Calculated properties

Q: What does r²SCAN give for monoclinic Cu3Nb(PO4)4 (space group Pm, monoclinic)?
A: The nearest neighbours (P–O) is 1.47 Å, the nearest neighbours (Cu–O) is 1.86 Å and the nearest neighbours (Nb–O) is 1.89 Å.